First-principles data

ScNi4Pt (Cmmm); DFT (PBEsol); volume: 13.2 Å³/atom
Cu₂BaGe (C2/m); DFT-LDA; density of states within about 0.4 eV of the Fermi level: 0.435 states/eV per atom
brownmillerite-type In₂Sr₂O₅, titanium atom occupying an indium lattice site (6-fold site), 1 in 8; DFT (r2SCAN); substitution energy: -4.06 eV
Ni₃GeSi (P6̄m2), (112̄0)-oriented surface, 9.5 Å film; mBEEF (remark: doubtful: it includes the strain energy of another functional's geometry); surface energy: 1.68 J/m2
scandium sesquisulfide (Sc₂S₃) (R3̄c), (101̄0)-oriented surface, 7.4 Å film; HISS (remark: doubtful: it includes the strain energy of another functional's geometry); surface energy: 0.63 J/m2
Zn₃Ba₄ (R3̄m), neutral vacant zinc site (8-fold site), 28-atom cell; HISS; density of states within about 0.4 eV of the Fermi level: 0.941 states/eV per atom
MoV₂CrN₄ (P3m1); DFT (r2SCAN); elastic constant C33: 843.4 GPa; elastic constant C44: 263.9 GPa; Poisson's ratio (Hill average): 0.212; longitudinal speed of sound in a polycrystal: 9.837 km/s; transverse speed of sound in a polycrystal: 5.948 km/s; elastic Debye temperature: 950.2 K
Mo₃HfSe₂Te₆ (P3m1), bismuth atom occupying a tellurium lattice site (site 5 of 6), 1 in 24; DFT (r2SCAN); density of states within about 0.4 eV of the Fermi level: 0.294 states/eV per atom
ScSb₃Se₄Te₂ (P1), neutral vacant tellurium site (site 1 of 2), 30-atom cell, from the pure elements; r²SCAN+rVV10 (remark: doubtful: it includes the strain energy of another functional's geometry); defect formation energy: 1.51 eV
MoNb₁₄Ta (P4/mmm), neutral vacant niobium site (site 2 of 5), 32-atom cell, from the pure elements; SevenNet-l3i5 (machine-learned potential); defect formation energy: 2.47 eV
2H-tungsten telluride, sheet, 1 layer; rev-vdW-DF2; ionization energy: 4.91 eV
SnAu₂Sr₃ (P4/mmm), (101)-oriented surface, 7.2 Å film; DFT (PBEsol); surface energy: 0.75 J/m2
Al₃PtY₃Ge₂ (P6̄2m); hybrid DFT (HSE06); density of states within about 0.2 eV of the Fermi level: 0.355 states/eV per atom
pentatitanium trisilicide (Ti₅Si₃) (I4/mcm); DFT (PBEsol); density of states within about 0.4 eV of the Fermi level: 1.020 states/eV per atom
Sn₆V₆Hf (P6/mmm), (101̄1)-oriented surface, 4.1 Å film; DFT (PBEsol); work function: 4.45 eV
GaAgP₂S₆ (C2), sheet, 2 layers; rVV10; mean electron mass: 0.32 m_e